r²SCAN+rVV10//rev-vdW-DF2 gives Al(C2H5)2Cp adsorbed on Al-terminated Ni2Al3(10-11) (remark: the same calculation in rev-vdW-DF2 missed its lab check on binding energies; an adsorbate's ring lies on the surface, and has nearly left its metal; some starts fell apart, so it may be short-lived) an adsorption free energy in the harmonic approximation at 200 °C and 10 Pa of -0.73 eV, an adsorption free energy in the harmonic approximation at 300 °C and 10 Pa of -0.44 eV and an adsorption free energy in the harmonic approximation at 400 °C and 10 Pa of -0.14 eV.
rev-vdW-DF2 predicts that CH3N(CH3)CH2C(CH3)O adsorbate on Al/Cu-terminated η2-CuAl(001) slab (axes b < c < a) (remark: this method missed its lab check on binding energies) has an adsorption free energy in the harmonic approximation at 200 °C and 10 Pa of -1.18 eV, an adsorption free energy in the harmonic approximation at 300 °C and 10 Pa of -0.85 eV and an adsorption free energy in the harmonic approximation at 400 °C and 10 Pa of -0.52 eV.